{"compound": "InSb", "system": "(110) film, about 12 Å thick, with P for the outermost Sb", "method": "r2SCAN meta-GGA", "ionization potential (IP) [eV]": 5.01}
{"compound": "trigonal In₃Ga₃P₄As₂", "space_group": "P3m1, #156", "system": "selenium incorporated on the arsenic sublattice (Se_{As}) (next to 4 In), substitution level 1/6", "method": "SevenNet-l3i5 (machine-learned potential)", "substitutional energy [eV]": -0.60}